Simulation summary

Calculations on the etch step (*C)3SiH + CH3(g) → (*C)3Si• + CH4(g) (CH3• taking H) on 4H-SiC(0001):H (1 H per top Si) (0.98 nm² cell) with transition-state theory on HSE06-D3(BJ)//r2SCAN+rVV10 with a ωB97M-V cluster correction (remark: r2SCAN+rVV10 missed its lab check on barriers; on the hexagonally stacked one of this polytype's two terraces; semilocal DFT tends to lower or remove radicals' barriers) yield a log10 reaction rate (s⁻¹ per free site, from gas, 1 Torr, 25 °C) of 1.1, a log10 reaction rate (s⁻¹ per free site, from gas, 1 Torr, 250 °C) of 2.5, a log10 reaction rate (s⁻¹ per free site, from gas, 1 Torr, 600 °C) of 3.5 and a log10 k (k in s⁻¹, reaction from the adsorbed state, 25 °C) of 7.7.